WC run on tetragonal Mo3Al2Cu3 in P-4m2, No. 115 finished: DOS within ~0.2 eV of E_F = 0.616 states/eV per atom
LDA run on YScSn in P4/nmm finished: DOS within ~0.2 eV of E_F = 1.067 states/eV per atom
vdW-DF2 run on rhombohedral CrMo3Ru2 in R-3m, No. 166, (11-20)-plane biaxial strain: -1.2% finished: DOS within ~0.2 eV of E_F = 0.793 states/eV per atom, E_strain = 5.115 meV/atom, average of the two in-plane principal stresses (tension taken as positive) = -4.367 GPa
r2SCAN+SOC run on cubic LaAg2Al in Fm-3m, No. 225 finished: DOS within ~0.2 eV of E_F = 0.395 states/eV per atom, avg. Fermi velocity v_F = 5.843 10⁵ m/s
r²SCAN run on Hf2CoN in Cmcm finished: DOS within ~0.2 eV of E_F = 0.623 states/eV per atom
r²SCAN run on monoclinic Ta2Nb7 in C2/m, No. 12, (100)-plane biaxial strain: -1% finished: DOS within ~0.2 eV of E_F = 1.390 states/eV per atom, E_strain = 2.020 meV/atom, average of the two in-plane principal stresses (tension taken as positive) = -1.597 GPa
SCAN+rVV10 run on trigonal ZrSiCSn in P3m1, No. 156 finished: DOS within ~0.2 eV of E_F = 0.498 states/eV per atom, avg. Fermi velocity v_F = 2.937 10⁵ m/s
GGA-PBEsol run on orthorhombic TaTi3Mo4 in Pmm2, No. 25, cell parameters taken from TaW3Mo4 finished: DOS within ~0.2 eV of E_F = 1.198 states/eV per atom
optB88-vdW run on tetragonal BaPdGe3 in I4mm, No. 107 finished: DOS within ~0.2 eV of E_F = 0.411 states/eV per atom
PBEsol+SOC run on trigonal PtSnS2Te2 in P3m1, No. 156 finished: DOS within ~0.2 eV of E_F = 0.271 states/eV per atom
rMS-RPBEl run on RuB2-type OsB2 finished: DOS within ~0.2 eV of E_F = 0.198 states/eV per atom
GGA-PBEsol run on rhombohedral Hf2PdN in R3m, No. 160 finished: DOS within ~0.2 eV of E_F = 0.584 states/eV per atom, avg. Fermi velocity v_F = 3.123 10⁵ m/s, G_VRH = 75.79 GPa, E_Hill = 200.9 GPa, elastic stiffness coefficient c11 = 292.4 GPa, elastic stiffness coefficient c12 = 145.1 GPa